First-principles data

MoSe2 (3 layers, stacking AbA/BaB/AbA), stacking order: bottom → top, anions: uppercase
functional: r2SCAN+rVV10
lattice constant (fixed at the lone layer's): 3.302 Å

fluorinated silica glass (SiOF) at 7 at.% F (simulated as Si36F8O68), one Cl2 molecule, single-cell bottleneck in a ring containing 8 silicon and 8 oxygen atoms, center-to-nearest-atom distance 2.44 Å in the pristine glass, closest approach 2.84 Å between Cl and O, evaluated at the transition state
functional: r2SCAN+rVV10
remark: the glass is a bond-switching model
harmonic wavenumber of the guest with the glass held still (highest mode): 560 cm-1
harmonic wavenumber of the guest with the glass held still (2nd highest mode): 210 cm-1
harmonic wavenumber of the guest with the glass held still (3rd highest mode): 200 cm-1
harmonic wavenumber of the guest with the glass held still (4th highest mode): 150 cm-1
harmonic wavenumber of the guest with the glass held still (5th highest mode): 80 cm-1

clean (100) surface of TiN, reaction GaMe3 → C3H8Ga* + H* (by C-H scission, with the H going to the surface's N; GaMe3 = trimethylgallium), cell footprint 1.16 nm²
functional: r2SCAN+rVV10
H-N distance at the transition state (a bond that the reaction forms): 1.19 Å
C-H distance at the transition state (a bond that the reaction breaks): 1.64 Å
lower bound on the transition state's imaginary frequency: 843 cm-1

Cu2O (space group Pn-3m)
functional: r2SCAN+rVV10//rev-vdW-DF2
remark: not checked against measurements
formation energy: -0.49 eV/atom
lab value: formation enthalpy -168.6 kJ/mol (cuprite, 298 K)

methylated amorphous SiO2 (a model of SiOCH), with 2.8 Si-CH3 and 1.4 OH per nm², carrying the product of Ru(chd)(CO)3 → Ru(chd)(CO)2* + CO, reaction Ru(chd)(CO)2* + H2 → Ru(chd)(CO)2(H2) (which leaves the surface), 1.45 nm² cell
functional: HSE06-D3(BJ)//r2SCAN+rVV10
remark: not checked against measurements; one patch of a glass that a learned potential made; the slab may have a lower form
activation barrier (from the adsorbed state): 0.35 eV
transition-state energy (relative to the separated reactants): 0.24 eV
reaction energy (from the separated reactants to the adsorbed products): -0.46 eV
reaction energy (from the separated reactants to the separated products): 0.16 eV
desorption energy of the gaseous product: 0.62 eV

gas-phase ion-pair formation e⁻ + GeMe2(iPr) → GeMe2⁻ + iPr⁺ + e⁻
functional: PBE0-D3(BJ)//ωB97X-D3(BJ)
remark: not checked against measurements
thermochemical threshold energy at 0 K: 8.57 eV

a-Zn2SiO4, reaction Si-O + HF → Si-F + H-O of one molecule with one Si-O bond, at a representative 1.65 Å Si–O bond, with the attacked Si coordinated by 4 O, and the leaving O by 1 Si and 2 Zn at 117° and 134° to that bond
functional: PBE0-D3(BJ) on r2SCAN+rVV10 geometries
remark: barely checked against measurements; a learned potential made the glass; other bonds change too; probably about 0.2 eV too low, to judge by coupled cluster on molecules; the search is unsure in glasses with a metal; the highest of 3 saddles; includes the molecule's move from another atom, where it may react more easily
activation barrier (from the molecule's lowest state beside the bond): 1.01 eV

gas-phase dissociative ionization e⁻ + SiH3Ph → SiH3 + Ph⁺ + 2 e⁻
functional: ωB97M-V//ωB97X-D3(BJ)
remark: not checked against measurements
thermochemical threshold energy at 0 K: 12.28 eV

the aqueous cleavage of the Si-N bond of SiF3-N(SiH3)2 (a cluster model of silicon nitride) by H2SO4, 3 further explicit waters, etchant at 1 mol/L, its parts already together, associative path
functional: r2SCAN-D4/SMD//B3LYP-D4
remark: this method missed its lab check; the change with temperature is unreliable; ωB97M-V's Si-N barriers are far below those from measured etch rates
log10 of the Eyring rate per bond in s⁻¹ (80 °C, 1 mol/L of preassociated etchant): 3.9
log10 of the Eyring rate per bond in s⁻¹ (160 °C, 1 mol/L of preassociated etchant): 3.8

gaseous SiH3CH2CH2SiH2
functional: ωB97M-V//ωB97X-D3(BJ)
remark: not checked against measurements
adiabatic electron affinity: 1.47 eV

an isolated pair of neutral Cr and Cu atoms, lowest electronic state found
functional: scalar-relativistic r2SCAN
energy of the next electron configuration found above the lowest (0.9 Å apart): 0.36 eV
energy of the next electron configuration found above the lowest (1 Å apart): 0.27 eV
energy of the next electron configuration found above the lowest (1.1 Å apart): 0.39 eV
energy of the next electron configuration found above the lowest (1.2 Å apart): 0.34 eV
energy of the next electron configuration found above the lowest (1.3 Å apart): 0.62 eV
energy of the next electron configuration found above the lowest (1.4 Å apart): 0.84 eV

low-density non-crystalline InGaZnO4 (mass density 5.24 g/cm³), O atom (bonded to 2 Ga; 2.90 Å from the defect) at an O vacancy (charge 0; the missing O was bonded to 1 In, 1 Ga and 1 Zn; nearest metals Ga at 1.5 Å, Zn at 1.7 Å, In at 2.3 Å, Zn at 3.0 Å and Zn at 3.2 Å)
functional: r2SCAN meta-GGA
remark: such values missed their lab check; a learned potential made the glass; the structure isn't a minimum in HSE06
quadrupole coupling C_Q of ¹⁷O: 4.64 MHz
field-gradient asymmetry η: 0.65